Calculated properties

Crystal	Symmetry	Case	Functional	Result
Hg2ZnS2Se	P3m1, no. 156	-	HSE06	calculated minimum direct band gap 0.444 eV
Nb2CN	R-3m	neutral C-on-N antisite, 28-atom cell	PBEsol	electronic density of states near the Fermi level (within about 0.4 eV) 0.347 states/eV per atom
CsRb2Sn3I9	P-3m1, no. 164	-	PBE	ΔHf -1.04 eV atom⁻¹
WMoTe4	Pmmn	-	HSE06@PBE	calculated band-gap energy 1.15 eV
HgSbSe3	-	isolated sheet	PBEsol	direction-averaged hole mass mh (harmonic mean) 0.261 m_e
AuCu3-type LaSn3 (111)	-	13.7 Å slab	PW91	work function φ 3.68 eV
Ga2SeS	P3m1	sheet, 1 layer	HSE06@PBE	calculated band-gap energy 3.13 eV
InGa2AlO6	R3, no. 146	Ge substitutional on Al, on 1 of 4 sublattice sites	r²SCAN	a-axis lattice constant 5.103 angstrom; c 13.73 angstrom; average bond length at the dopant site (6 nearest neighbors) 1.938 angstrom; ΔV/V (per-atom volumes) 1.931 %